Relaxed structures from a DFT study of the gas-phase ligand exchange W(CH3)2F4 + Al(CH3)3 → W(CH3)3F3 + Al(CH3)2F

They can include metastable forms and fragments. Learned potentials proposed many of the starting structures.

A free molecule (2 C, 4 F, 6 H and 1 W atoms, singlet), relaxed in ωB97X-D3(BJ):
13
pbc="F F F"
W 0.094 -0.344 -0.298
C -1.514 -0.818 0.975
H -2.414 -0.932 0.353
H -1.663 -0.042 1.738
H -1.243 -1.771 1.457
C 1.385 1.298 -0.557
H 1.297 1.579 -1.619
H 1.09 2.144 0.078
H 2.405 0.967 -0.32
F 0.909 -0.317 1.393
F 1.362 -1.673 -0.591
F -1.1 1.026 -0.772
F -0.608 -1.116 -1.838

A free molecule (3 C, 3 F, 9 H and 1 W atoms, singlet), relaxed in ωB97X-D3(BJ):
16
pbc="F F F"
W 0.736 0.062 -0.232
C -0.918 -0.261 1.114
H -0.884 -1.275 1.54
H -0.927 0.465 1.937
H -1.854 -0.165 0.539
C -0.032 -1.824 -0.817
H 0.481 -2.07 -1.759
H 0.282 -2.543 -0.043
H -1.12 -1.873 -0.946
C -0.006 2.039 0.008
H -0.07 2.359 1.054
H 0.778 2.63 -0.505
H -0.96 2.205 -0.512
F 1.636 0.294 1.379
F 0.42 0.538 -2
F 2.438 -0.581 -0.755

The products' complex (1 Al, 5 C, 4 F, 15 H and 1 W atoms, singlet), relaxed in ωB97X-D3(BJ):
26
pbc="F F F"
W -1.325 -0.377 -0.38
C -1.418 0.26 -2.391
H -1.539 -0.693 -2.937
H -2.316 0.873 -2.554
H -0.517 0.774 -2.74
C -2.482 0.352 1.23
H -3.318 0.958 0.853
H -1.906 0.895 1.985
H -2.889 -0.577 1.668
F -3.037 -0.904 -0.871
F 0.047 -0.415 1.274
F 0.723 -0.473 -1.023
F -0.859 -2.183 -0.196
Al 1.682 -0.608 0.511
C 2.375 -2.404 0.761
H 1.613 -3.173 0.561
H 3.232 -2.6 0.094
H 2.739 -2.554 1.793
C 2.749 0.998 0.78
H 3.628 1 0.112
H 3.142 1.041 1.811
H 2.198 1.934 0.6
C -0.692 1.69 -0.247
H 0.121 1.924 -0.945
H -0.38 1.967 0.768
H -1.572 2.297 -0.519

The reactants' complex (1 Al, 5 C, 4 F, 15 H and 1 W atoms, singlet), relaxed in ωB97X-D3(BJ):
26
pbc="F F F"
W -0.553 0.989 -1.938
C -2.112 -0.253 -1.317
H -3 0.179 -1.81
H -2.234 -0.276 -0.228
H -1.893 -1.26 -1.701
C 1.109 1.945 -1.115
H 1.071 2.957 -1.555
H 1.083 1.987 -0.02
H 1.999 1.396 -1.458
F 0.323 -0.401 -0.79
F 0.231 -0.039 -3.247
F -1.484 2.267 -0.984
F -1.13 1.969 -3.397
Al 0.483 -0.813 1.127
C 2.437 -0.676 1.319
H 2.971 -1.34 0.615
H 2.821 0.347 1.159
H 2.756 -0.973 2.334
C -0.355 -2.594 1.14
H -1.43 -2.571 0.89
H -0.276 -3.06 2.138
H 0.132 -3.286 0.431
C -0.575 0.655 1.935
H -0.532 0.507 3.03
H -0.193 1.676 1.761
H -1.65 0.668 1.682

The products' complex (1 Al, 5 C, 4 F, 15 H and 1 W atoms, singlet), relaxed in ωB97X-D3(BJ):
26
pbc="F F F"
W 0.842 -1.149 -0.105
C -0.376 -0.441 -1.751
H -0.186 -1.131 -2.59
H -1.447 -0.465 -1.518
H -0.103 0.573 -2.067
C 2.29 -0.518 -1.507
H 2.391 -1.261 -2.311
H 3.217 -0.521 -0.906
H 2.115 0.483 -1.911
F 1.949 -2.637 -0.209
F 0.895 0.982 0.161
F -0.911 -0.41 0.896
F 1.383 -0.911 1.674
Al -0.603 1.366 1.11
C -1.844 2.401 0.026
H -1.517 3.453 -0.049
H -2.847 2.42 0.487
H -1.962 2.021 -1.001
C -0.178 1.799 2.954
H 0.326 2.779 3.028
H -1.088 1.865 3.575
H 0.487 1.049 3.412
C -0.554 -2.716 -0.348
H -0.288 -3.331 -1.219
H -0.397 -3.315 0.567
H -1.595 -2.383 -0.398

The reactants' complex (1 Al, 5 C, 4 F, 15 H and 1 W atoms, singlet), relaxed in ωB97X-D3(BJ):
26
pbc="F F F"
W 0.727 -1.379 -1.619
C -1.096 -2.067 -0.875
H -1.092 -3.144 -1.115
H -1.89 -1.539 -1.424
H -1.199 -1.901 0.204
C 2.294 -0.152 -0.987
H 2.223 0.785 -1.561
H 2.268 0.057 0.088
H 3.198 -0.721 -1.261
F 1.419 -2.525 -0.345
F 1.398 -2.642 -2.793
F -0.171 0.252 -0.882
F 0.22 -0.562 -3.188
Al -0.57 1.054 0.87
C 0.103 -0.354 2.094
H -0.581 -1.21 2.226
H 1.098 -0.771 1.861
H 0.203 0.105 3.095
C -2.525 1.206 0.707
H -2.826 1.82 -0.16
H -2.963 1.685 1.601
H -3.023 0.225 0.603
C 0.53 2.68 0.731
H 0.318 3.369 1.569
H 1.617 2.483 0.757
H 0.321 3.243 -0.196
